Computed values

wurtzite ZnO (P63mc), Li on Zn's site next to Si on Zn's site, charge +1, Cs symmetry, local vibrational mode: the 4th highest of 8 found about its light atoms, mostly of atoms other than the defect's Si and Li by r2SCAN (remark: further local modes may be missing) -> fractional contribution to the mode's kinetic energy from the larger contributor of 2 oxygen atoms 1.67 Å from the defect's silicon 0.30, fractional contribution to the mode's kinetic energy from the smaller contributor of 2 oxygen atoms 1.67 Å from the defect's silicon 0.29, normalized kinetic energy distribution (KED) weight in the mode for a neighboring O atom 1.66 Å away from the defect's Si 0.23, normalized kinetic energy distribution (KED) weight in the mode for a neighboring O atom 1.64 Å away from the defect's Si 0.14, fraction of the mode's kinetic energy localized on the defect's Si atom 0.02
ZB GaAs, H-Te pair (H_i–Te_As), charge 0, C3v symmetry, local vibrational mode: the 2nd highest of 2, a bend or wag of H across its bond to Ga, 2-fold degenerate by r2SCAN -> fraction of the mode's kinetic energy localized on the defect's H atom 0.99
hexagonal La2O3 (P-3m1), vacancy-N pair (V_La–N_O), charge +2, at a 4-fold site of O, C1 symmetry, local vibrational mode: the 3rd highest of 3 by r2SCAN -> normalized kinetic energy distribution (KED) weight in the mode for a neighboring O atom 1.27 Å away from the defect's N 0.43, normalized kinetic energy distribution (KED) weight in the mode for a neighboring O atom 1.25 Å away from the defect's N 0.38, fraction of the mode's kinetic energy localized on the defect's N atom 0.18
α-GaN, Be-Be pair (Be_i–Be_Ga), charge +1, Cs symmetry, local vibrational mode: the 9th highest of 10, in a phonon gap by r2SCAN -> fraction of the mode's kinetic energy on a Ga atom 2.31 Å from the defect's Be atom 0.03, squared amplitude of the normalised mass-weighted eigenvector on a Ga atom 2.41 Å from the defect Be, larger of 2 such values 0.03, fraction of the mode's kinetic energy on a Ga atom 2.41 Å from the defect's Be atom (smaller fraction of 2 such atoms) 0.03
4H-SiC (P6_3mc), Si-Cl pair (Si_C–Cl_C), 4H polytype, charge +2, Cs symmetry, local vibrational mode: the highest of 2, in a phonon gap by r2SCAN -> fraction of the mode's kinetic energy localized on the defect's Si atom 0.46, modal kinetic energy fraction (one Si at 2.12 Å from the defect Si) 0.14, mode KE fraction on Si at 2.14 Å from the defect Si (maximum over 2 such atoms) 0.10, fraction of the mode's kinetic energy on a Si atom 2.14 Å from the defect Si (smaller fraction of 2 such atoms) 0.05, modal kinetic energy fraction (one Si at 2.16 Å from the defect Si) 0.04, polar angle θ of the displacement relative to c (defect Si) 64 deg
cubic InP (F-43m), Be substituting for In, charge -1, Td symmetry, local vibrational mode: the 2nd highest of 2, 3-fold degenerate, in a phonon gap by r2SCAN -> squared amplitude of the normalized mass-weighted eigenvector on a P atom 2.28 Å from the defect Be, largest of 4 such values 0.16, fraction of the mode's kinetic energy on a P atom 2.28 Å from the defect's Be atom (2nd largest fraction among 4 such atoms) 0.16, 3rd largest fractional contribution to the mode kinetic energy among the 4 P neighbors 2.28 Å away from the Be of the defect 0.16, kinetic energy fraction of the mode localized on the 4th largest contributor of the 4 P neighbors at 2.28 Å from the defect Be 0.15, fraction of the mode's kinetic energy localized on the defect's Be atom 0.13